First-principles data

crystal & space group & system & method & remark & result \\
\hline
Ti2AlN & P63/mmc & Mn on Al's site & RPBE on r2SCAN geometries & not checked against measurements & Mn impurity formation energy, referenced to bulk Mn and bulk Al 1.12 eV \\
Rh atom dissolved interstitially in amorphous MgAl2O4 & - & q = +3, EF = Eg/2 above the VBM, average of the lowest-energy sites of all cells & HSE06 on r2SCAN geometries & not checked against measurements; a learned potential made the glass & solution energy referenced to the isolated Rh atom -0.61 eV \\
Pd2Si & P-62m & Fe on Si's site, the lowest of the inequivalent sites & RPBE on r2SCAN geometries & not checked against measurements & Fe impurity formation energy, referenced to bulk Fe and bulk Si 1.93 eV \\
Pd atom dissolved interstitially in amorphous Ni50Ta50 & - & inserted into the largest voids, then relaxed, average over sites & RPBE on r2SCAN geometries & not checked against measurements; a learned potential made the glass & incorporation energy with respect to bulk Pd 0.22 eV; insertion energy at the transition state of the easiest hop, with respect to bulk Pd 1.80 eV \\
tetragonal Ta4N3 & I4/mmm, #139 & nickel interstitial defect, vacancy-ordered rock-salt structure & RPBE on r2SCAN geometries & not checked against measurements & heat of solution of Ni from bulk nickel 2.33 eV \\
Mo atom dissolved interstitially in amorphous ZrO2 & - & q = +5, EF = Eg/2 above the VBM, average of the lowest-energy sites of all cells & DD-PBE0 on r2SCAN geometries & not checked against measurements; a learned potential made the glass & solution energy referenced to the isolated Mo atom -6.37 eV \\
hexagonal Zr & P63/mmc, #194 & substitutional bismuth dopant & optB86b-vdW on r2SCAN geometries & not checked against measurements & heat of solution of Bi from bulk bismuth -0.70 eV \\
cubic AlSc & Pm-3m, #221 & iron incorporated on the scandium sublattice, chemical potentials bounded by the elemental phases or spontaneous vacancy formation, competing compounds not considered & RPBE on r2SCAN geometries & not checked against measurements; may not be converged with the cell's size & heat of solution of bulk iron at the Sc-rich limit 1.19 eV; heat of solution of bulk iron at the Al-rich limit 0.32 eV \\
orthorhombic IrSi & Pnma, #62 & beryllium interstitial defect & PBEsol on r2SCAN geometries & not checked against measurements & heat of solution of Be from bulk beryllium -0.01 eV \\
cubic AlRh & Pm-3m, #221 & helium trapped by the rhodium vacancy, He coordinated by 8 Al and 6 Rh, vacancy formation energy included, He referenced to He gas and removed Rh to elemental Rh & r2SCAN & not checked against measurements & solution energy without ZPE correction 3.54 eV; ZPE-corrected solution energy 3.63 eV \\
orthorhombic TiSi & Pnma, #62 & silver interstitial defect & optB86b-vdW on r2SCAN geometries & not checked against measurements; it pushes an atom of Si off its site & heat of solution of Ag from bulk silver 5.01 eV \\
hexagonal WC & P-6m2, #187 & titanium interstitial defect & r2SCAN & not checked against measurements & heat of solution of Ti from bulk titanium 9.65 eV \\
an extra Ni atom in amorphous SiOₓ with x = 1.75 & - & charge +1, Fermi level at mid-gap, mean over cells' lowest sites & r2SCAN & not checked against measurements; the glass is a bond-switching model & incorporation energy with respect to bulk Ni 3.00 eV; solution energy referenced to the isolated Ni atom -1.59 eV \\
Nb atom dissolved interstitially in amorphous Si3N4 & - & q = +3, EF = Eg/2 above the VBM, average of the lowest-energy sites of all cells & HSE06 on r2SCAN geometries & not checked against measurements; a learned potential made the glass; the guest binds to a flaw of the glass in some cells & solution energy referenced to the isolated Nb atom -3.68 eV \\
hexagonal AlTa2C & P63/mmc, #194 & palladium incorporated on the tantalum sublattice & PBEsol on r2SCAN geometries & not checked against measurements & Pd impurity formation energy, referenced to bulk Pd and bulk Ta 1.97 eV \\
hexagonal Ti3SiC2 & P63/mmc, #194 & zirconium incorporated on the silicon sublattice & RPBE on r2SCAN geometries & not checked against measurements & Zr impurity formation energy, referenced to bulk Zr and bulk Si 1.49 eV \\
cubic Al2Pt & Fm-3m, #225 & scandium incorporated on the aluminum sublattice, chemical potentials bounded by the elemental phases or spontaneous vacancy formation, competing compounds not considered & optB86b-vdW on r2SCAN geometries & not checked against measurements & heat of solution of bulk scandium at the Pt-rich limit -1.39 eV; heat of solution of bulk scandium at the Al-rich limit -0.06 eV \\
MoSi2 & I4/mmm & B trapped at a vacancy of Si, B next to 5 Si and 5 Mo, including the vacancy's formation, B taken from B2H6 with release of H2, removed Si referred to the pure element & RPBE on rescaled r2SCAN geometries & not checked against measurements; vacancy energies converge slowly with the cell's size in this crystal & solution energy without ZPE correction 1.70 eV; solution energy including r2SCAN zero-point energy 1.33 eV \\
hexagonal TaN & P-62m, #189 & argon interstitial defect, ground-state configuration, 4 Ta and 6 N around Ar, gaseous Ar as reservoir & RPBE on rescaled r2SCAN geometries & not checked against measurements; the small cell strains the interstitial, raising its energy & solution energy without ZPE correction 13.31 eV; solution energy including r2SCAN zero-point energy 13.38 eV \\
cubic HfC & Fm-3m, #225 & germanium incorporated on the hafnium sublattice & RPBE on r2SCAN geometries & not checked against measurements & Ge impurity formation energy, referenced to bulk Ge and bulk Hf 6.44 eV \\
cubic W & Im-3m, #229 & substitutional rhodium dopant & PBEsol on r2SCAN geometries & not checked against measurements & heat of solution of Rh from bulk rhodium 0.89 eV \\
orthorhombic ZrSi2 & Cmcm, #63 & hafnium incorporated on the zirconium sublattice & r2SCAN & not checked against measurements & Hf impurity formation energy, referenced to bulk Hf and bulk Zr 0.30 eV \\
orthorhombic Mo2C & Pbcn, #60 & sulfur interstitial defect, most stable site, S replaces C and kicks it off its lattice site, S bonded to 6 Mo, displaced C off-lattice, S referenced to S2 gas & r2SCAN & not checked against measurements; the lowest interstitial has a host atom off its site, which may take a high barrier to reach; in the undisturbed crystal it would dissolve less, bind to vacancies more strongly and perhaps move faster & solution energy without ZPE correction 2.35 eV; ZPE-corrected solution energy 2.40 eV \\
a-SiOₓ, x = 1.75, with a single Ir interstitial & - & in the 0 charge state, mean over the most stable site of each cell & r2SCAN+rVV10 on r2SCAN geometries & not checked against measurements; the glass is a bond-switching model & incorporation energy with respect to bulk Ir 2.96 eV; solution energy referenced to the isolated Ir atom -4.62 eV \\
cubic WN & Pm-3m, #221 & palladium incorporated on the nitrogen sublattice & RPBE on r2SCAN geometries & not checked against measurements & heat of solution of palladium (references: bulk Pd, N2) 3.55 eV \\
TaSi2 & P6222 & Y on Ta's site, rich limits set by the pure elements or spontaneous vacancies, ignoring other compounds & r2SCAN & not checked against measurements & heat of solution of bulk yttrium at the Ta-rich limit 1.66 eV; heat of solution of bulk yttrium at the Si-rich limit 0.28 eV \\
cubic ScAl3 & Pm-3m, #221 & cadmium incorporated on the scandium sublattice & RPBE on r2SCAN geometries & not checked against measurements & Cd impurity formation energy, referenced to bulk Cd and bulk Sc 3.14 eV \\
RuSi & Pm-3m & Au on Ru's site, rich limits set by the pure elements or spontaneous vacancies, ignoring other compounds & r2SCAN & not checked against measurements; may not be converged with the cell's size & heat of solution of bulk gold at the Ru-rich limit 3.00 eV; heat of solution of bulk gold at the Si-rich limit 2.73 eV \\
Ta atom dissolved interstitially in amorphous Si3N4 & - & in the 0 charge state, mean over the most stable site of each cell & PBEsol on r2SCAN geometries & not checked against measurements; a learned potential made the glass; the guest binds to a flaw of the glass in some cells; charge or spin leaves the guest in some cells; this method may prefer other sites & incorporation energy with respect to bulk Ta 1.47 eV; solution energy referenced to the isolated Ta atom -7.46 eV \\
TiC & Fm-3m & Ge on Ti's site, rich limits set by the pure elements or spontaneous vacancies, ignoring other compounds & optB86b-vdW on r2SCAN geometries & not checked against measurements & heat of solution of bulk germanium at the Ti-rich limit 5.04 eV; heat of solution of bulk germanium at the C-rich limit 4.17 eV \\
Sn atom dissolved interstitially in amorphous Mo2C & - & inserted into the largest voids, then relaxed, average over sites & PBEsol on r2SCAN geometries & not checked against measurements; a learned potential made the glass & incorporation energy with respect to bulk Sn 1.98 eV \\
cubic NiSi2 & Fm-3m, #225 & lithium incorporated on the nickel sublattice & r2SCAN & not checked against measurements & Li impurity formation energy, referenced to bulk Li and bulk Ni 2.78 eV \\